NbRhCo4 (space group F-43m) | r²SCAN+rVV10 | magnetic moment: 1.20 μB per atom
CoMoN$_2$ (space group #186) | LDA | magnetic moment: 0.18 μB per atom
Ag$_2$CoSnTe$_4$ (space group #121) | r2SCAN (remark: not the ground state) | magnetic moment: 0.36 μB per atom
Sr2RuAlO6 (space group Fm-3m), +0.5% biaxial strain in the (001) plane | HSE12s (remark: not the ground state) | magnetic moment: 0.30 μB per atom